First-principles data

Formula, Symmetry, Case, Theory, Remark, Ionisation energy [eV]
(11-3)-oriented double perovskite IrPr2NaO6 surface, -, "O-terminated, with 2 O beneath, from the bulk band edges", r²SCAN, 4f levels left out, 4.5
(201)-oriented C16H12CoN6S2 surface, "C2/c, no. 15", "H-terminated, with S (out of C2HNS), H (out of C2HNS), C (out of CH), C2H, H (out of CHN), half a layer of H2N2, CN (out of CHN), C, H (out of CH), C, H, C2NS (out of C2HNS), Co, C2HN (out of C2HNS) and C beneath, from the bulk band edges", HSE06, -, 5.9
(112)-oriented GdLiCl4 surface, "I41/a, no. 88", "Cl-terminated, with 2 Cl beneath, from the bulk band edges", r²SCAN, -, 8.1
GeS2, I-42d, "(110) surface, ending in half a plane of Ge over S, from the bulk band edges", r²SCAN, -, 6.7
(001)-oriented Sr2CuO5C surface, "I4/m, no. 87", "terminated by half a layer of O, with half a layer of O4C4, half a layer of O and Sr beneath, from the bulk band edges", HSE06, -, 7.0
(112)-oriented Pb2KBr5 surface, "I4/mcm, no. 140", "terminated by half a layer of Br, with Br beneath, from the bulk band edges", HSE06, -, 7.1
(20-1)-oriented MgSr2TeO6 surface, "C2/m, no. 12", "terminated by half a layer of Mg, with SrO2 beneath, from the bulk band edges", HSE06, -, 5.4
(001)-oriented Ba2GeSe2S2 surface, "P21/m, no. 11", "Ba-terminated, with S beneath, from the bulk band edges", HSE06, -, 4.7
Mg4NiO5, C2/m, "(31-2) surface, ending in Mg4NiO5 over Mg4NiO5, from the bulk band edges", HSE06, -, 5.5
(10-10)-oriented W2Cs3Cl9 surface, "P63/mmc, no. 194", "terminated by half a layer of CsCl, with 2 Cl, CsW, Cl, 2 Cl, Cl, CsW, 2 Cl, CsCl and 2 Cl beneath, from the bulk band edges", r2SCAN+U+rVV10, -, 5.6
(001)-oriented modified spinel Mg2SiO4 surface, -, "terminated by half a layer of Mg2O8, with Mg beneath, from the bulk band edges", r²SCAN, -, 7.2
(010)-oriented MoLuO4Br surface, "P-1, no. 2", "OBr-terminated, with LuO beneath, from the bulk band edges", r²SCAN, -, 6.8
(110)-oriented Mn2BaSi2O7 surface, "C2/c, no. 15", "O-terminated, with O and O beneath, from the bulk band edges", HSE06, -, 6.0
(010)-oriented Ge5Si11 surface, "P1, no. 1", "Ge-terminated, with Ge, Si and Si beneath, from the bulk band edges", r²SCAN, -, 4.7
GaAl7N8, Cm, "(001) surface, ending in Al2N2 over Al2N2 and Al2N2, from the bulk band edges", HSE06, -, 6.6
(001)-oriented Tl2Te3 surface, "C2/c, no. 15", "terminated by half a layer of Te, with Te and Tl beneath, from the bulk band edges", HSE06, -, 4.9